At the PET-OMat-S (machine-learned potential) level, rhombohedral B1 In1 N2 (space group No. 160) (pressurized to 4 GPa) shows a cell volume per atom of 11 Å³ per atom.